DFT results

- aqueous Mo-O scission with H2PO4⁻ as the etching species (MoO2(OH)-OMoO2OH cluster for MoO3), 3 additional explicit waters, etchant concentration 1 mol/L, via initial coordination of the entering group to the metal: LC-ωPBE-D3(BJ)/SMD//B3LYP-D4 (remark: this method missed its lab check; the vibrations don't confirm a saddle; the metal has fewer neighbors than in many solids, so may react far more easily than its film; the metal may hold too few waters; ωB97M-V's barriers on metals are below measured ones; forms with a further bridge, which can be much lower, were left out) maximum Gibbs energy rise from the reactants or any minimum to a later transition state at 25 °C 33.2 kJ/mol, base-10 logarithm of the per-bond Eyring rate in s⁻¹ at 25 °C and an etchant concentration of 1 mol L⁻¹ 7.0
- Ge-H bond cleavage in Ge(SiH3)2(OH)-H (SiGe cluster model) by aqueous HF2⁻, 3 additional explicit waters, etchant concentration 1 mol/L, associative mechanism, alternative to the lowest-energy path located: ωB97M-V/SMD//B3LYP-D4 (remark: this method missed its lab check; rough, as a constrained structure stands in for a saddle; ωB97M-V's barriers for Ge and SiGe are far above those from measured etch rates) maximum Gibbs energy rise from the reactants or any minimum to a later transition state at 25 °C 111.5 kJ/mol
- Si–O bond cleavage in SiF3-OSi(OH)3 (SiO2 cluster model) by HF with H3PO4 in aqueous solution, with 3 extra water molecules treated explicitly, 1 mol L⁻¹ preassembled etchant, via an associative pathway: ωB97M-V/SMD//B3LYP-D4 (remark: this method missed its lab check) maximum Gibbs energy rise from the reactants or any minimum to a later transition state at 25 °C 34.6 kJ/mol, base-10 logarithm of the per-bond Eyring rate in s⁻¹ at 25 °C and a pre-associated etchant concentration of 1 mol L⁻¹ 6.7
- the aqueous cleavage of the Ge-O bond of GeH2(SiH3)-OH (a cluster model of SiGe) by H3PO4, 3 further explicit waters, etchant at 1 mol/L, an alternative to the lowest path found, associative path: PBE0-D3(BJ)/SMD//B3LYP-D4 (remark: this method missed its lab check; rough, as a constrained structure stands in for a saddle) maximum Gibbs energy rise from the reactants or any minimum to a later transition state at 25 °C 55.2 kJ/mol